compound; system; functional; remark; result
electron-induced ionization and fragmentation of an isolated In(O2CH) molecule into atomic indium and a rearranged O2CH⁺ ion (2 outgoing electrons); -; PBE0-D3(BJ)//ωB97X-D3(BJ); not checked against measurements; thermochemical threshold energy at 0 K 11.95 eV
aqueous conversion of [BiF4(H2O)]⁻ (square pyramidal, singlet) to [BiF4]⁻ (seesaw, singlet); stoichiometry completed with H₂O(l); ωB97M-V/SMD//B3LYP-D4 with 12 explicit outer waters and a learned potential's vibrations; "not checked against measurements; unsure by about 10 kJ/mol"; standard Gibbs energy change at 25 °C 8.0 kJ/mol